| formula | space group | method | result |
|---|---|---|---|
| ScZr3C4 | P2/c | r²SCAN | Vzz(Sc) 0.20 ×10²¹ V/m²; scandium electric field gradient (EFG) asymmetry parameter 0.04; Sc NQCC (absolute value) 1.07 MHz; maximum scandium nuclear quadrupole resonance (NQR) frequency 0.230 MHz |
| intermetallic VFe₂Pd₆ | C2/m, No. 12 | r²SCAN | Vzz(V) -1.20 ×10²¹ V/m²; vanadium electric field gradient (EFG) asymmetry parameter 0.18; V NQCC (absolute value) 1.51 MHz; maximum vanadium nuclear quadrupole resonance (NQR) frequency 0.323 MHz; Vzz(Fe) -0.84 ×10²¹ V/m²; iron electric field gradient (EFG) asymmetry parameter 0.78 |
| intermetallic Sc₂Cu₂In | P4/mbm, No. 127 | r²SCAN | Vzz(Sc) -2.24 ×10²¹ V/m²; scandium electric field gradient (EFG) asymmetry parameter 0.94; Sc NQCC (absolute value) 11.9 MHz; maximum scandium nuclear quadrupole resonance (NQR) frequency 2.31 MHz; Vzz(Cu) -3.75 ×10²¹ V/m²; copper electric field gradient (EFG) asymmetry parameter 0.65 |
| TbPdGe2 | Immm | r²SCAN | Vzz(Pd) 3.76 ×10²¹ V/m²; palladium electric field gradient (EFG) asymmetry parameter 0.70; Pd NQCC (absolute value) 60.1 MHz; maximum palladium nuclear quadrupole resonance (NQR) frequency 16.7 MHz |
| intermetallic La₆RhIrPt₂ | R3, No. 146 | r²SCAN | Vzz(Rh) -1.28 ×10²¹ V/m²; rhodium electric field gradient (EFG) asymmetry parameter 0.00 |
| Sr3PdIn3Sn2 | P-62m | r²SCAN | Vzz(Sn) -26.5 ×10²¹ V/m²; tin electric field gradient (EFG) asymmetry parameter 0.00 |
| NaPdH₂F₈ | P-1, No. 2 | r2SCAN+rVV10 | Vzz(Na) 0.97 ×10²¹ V/m²; sodium electric field gradient (EFG) asymmetry parameter 0.79; Na NQCC (absolute value) 2.44 MHz; maximum sodium nuclear quadrupole resonance (NQR) frequency 1.34 MHz; Vzz(H) 3.69 ×10²¹ V/m²; hydrogen electric field gradient (EFG) asymmetry parameter 0.01 |
| intermetallic Rh₂Zn₂Ga | P4/mbm, No. 127 | r²SCAN | Vzz(Rh) -2.49 ×10²¹ V/m²; rhodium electric field gradient (EFG) asymmetry parameter 0.23; Vzz(Zn) -5.34 ×10²¹ V/m²; zinc electric field gradient (EFG) asymmetry parameter 0.94; Zn NQCC (absolute value) 15.8 MHz; maximum zinc nuclear quadrupole resonance (NQR) frequency 4.21 MHz |